| formula | space group | system | method | remark | result |
|---|---|---|---|---|---|
| cubic Mn-Ga compound MnGa4 | Im-3m, cubic | - | r2SCAN+DMFT at 600 K with a fixed double counting | with mostly assumed scattering | paramagnetic-state electron thermal conductivity at 600 K from dynamical mean-field theory 19.0 W m-1 K-1 |
| tetragonal Ga4 Ge1 Sb2 Te1 | I-42m, tetragonal | - | r2SCAN | - | average volume per atom 28 A^3/atom |
| orthorhombic Al1 In1 S2 Se1 | Cmc21, orthorhombic | - | r2SCAN | - | elastic shear modulus 16 GPa; Young modulus 39 GPa |
| Mg2GeSe4 | Pnma | - | r2SCAN+rVV10 | - | bulk modulus 50 GPa |
| calcite-type FeBO3 | R-3c, rhombohedral | - | r2SCAN+U | - | net spin moment 0.0 μB per atom |
| KNiAlF6 | Imma | - | r2SCAN+U | - | average volume per atom 14 A^3/atom |
| hexagonal yttrium zinc telluride (Y2Zn2Te) | P-6m2, hexagonal | - | r2SCAN+rVV10 | - | bulk modulus 70 GPa |
| orthorhombic nickel chromium oxide (NiCrO4) | Cmcm, orthorhombic | - | r2SCAN+DMFT at 600 K with no U on the anions, paramagnetic, at long wavelengths | - | long-wavelength refractive index from DMFT 2.46 |
| monoclinic lithium nickel oxide (LiNi4O8) | C2/m, monoclinic | temperature: 300 | r2SCAN+U | - | four-phonon contribution to the total scattering rate of heat-carrying phonons at 300 K (BTE, r2SCAN+U) 12.1 %; MFP above which phonons contribute half of κL at 300 K from the Boltzmann transport equation with r²SCAN+U 11.1 nm |
| hexagonal cesium erbium telluride (CsErTe2) | P63/mmc, hexagonal | - | r2SCAN+rVV10 | - | average volume per atom 38 A^3/atom |
| tetragonal As2 Ba2 O2 Zn3 | I4/mmm, tetragonal | - | r2SCAN | - | crystallographic density Dx 6.27 g/cm3; energy relative to competing phases 6 meV atom⁻¹; crystal binding energy relative to isolated atoms 3.68 eV/atom |
| monoclinic Ba1 Bi1 Lu1 O6 Sr1 | Pc, monoclinic | - | r2SCAN | without LO-TO splitting | highest phonon wavenumber at q = 0 (without LO–TO splitting) 675 cm⁻¹ |
| rhombohedral zinc iron gallium oxide (Zn2Fe3GaO8) | R-3m, rhombohedral | - | r2SCAN+U, with HSE06's ε∞ | - | ω_max(Γ) with LO–TO splitting 673 cm⁻¹; birefringence in the static limit 0.397 |
| tetragonal cadmium gallium selenide (Cd5Ga2Se8) | I-4m2, tetragonal | - | strained cells' stresses (r2SCAN+rVV10) | - | longitudinal elastic constant supplied to AMSET 68 GPa |
| monoclinic Cu2 Se2 Te1 | C2/m, monoclinic | wavelength: 555, thickness: 200 | PBEsol, from the optical spectrum | - | free-carrier plasma energy 4.76 eV |
| monoclinic C6 F6 N4 O2(110) slab | P21/c, monoclinic | - | r2SCAN+rVV10 | - | surface energy per unit area 0.1 J/m^2 |
| monoclinic strontium vanadium bromide (Sr2VBr6) | C2/m, monoclinic | temperature: 300, mass of: Br, mass: 35.5 | Boltzmann equation in r2SCAN+U+rVV10, with Br's mass set to 35.5 | without scattering by spins | c-axis lattice thermal conductivity at 300 K from the Boltzmann transport equation in r2SCAN+U with the atomic mass of one element modified 1.76 W m-1 K-1 |
| triclinic lithium titanium oxide (Li5Ti8O16) | P1, triclinic | - | r2SCAN | - | heat of formation -3.0 eV/atom |
| monoclinic Sb1 Te5 | P2/m, monoclinic | - | Ziman's formula (on r2SCAN's electron-phonon coupling, with PBEsol's spin-orbit correction) | - | (1/ρ)(dρ/dT) of the phonon-limited resistivity at 300 K in r2SCAN with any SOC correction 0.341 % per K |
| SrIr2O6 | P-31m | - | r2SCAN | - | average volume per atom 14 A^3/atom |
| Li2BeSiS4 | I-4 | - | r2SCAN | - | average volume per atom 18 A^3/atom |
| cadmium thiogallate (CdGa2S4) | - | - | at 0 K, r2SCAN | - | largest clamped electro-optic coefficient 3.51 pm/V; maximum clamped n³r/ε (ε along the applied field) 5.00 pm/V; n³r^S in the optimum orientation 43.6 pm/V |
| monoclinic Al1 As1 Ga2 Se3 | Cm, monoclinic | temperature: 300 | HSE06 | - | largest eigenvalue of the κl tensor at 300 K (HSE06 + BTE) 14.17 W m-1 K-1; isotropic average of κl at 300 K in the absence of isotopic disorder (HSE06 Boltzmann transport calculation) 9.78 W m-1 K-1; 4-phonon scattering normalised by total scattering for heat-transporting modes at 300 K (phonon Boltzmann equation, HSE06 hybrid DFT) 15.0 %; MFP below which phonons contribute 50% of κ_lat at 300 K (HSE06, BTE) 79.3 nm; aa component of the lattice thermal conductivity tensor at 300 K (phonon Boltzmann equation, DFT-HSE06) 7.91 W m-1 K-1; BTE-calculated LTC along the b axis at 300 K using HSE06 14.17 W m-1 K-1 |
| IrSb | P63/mmc | (10-10) surface | PBEsol | - | surface energy per unit area 1.1 J/m^2 |